Q: What does r2SCAN+U give for a random alloy of CaCo0.5Mg0.5Si2O6 (space group C2/c)?
A: The mixing energy per atom (ΔE_mix) is -0.2 meV per atom, the solid-solution interaction parameter W is -0.007 eV per shared site and the total spin moment per atom is 0.00 Bohr magnetons per atom.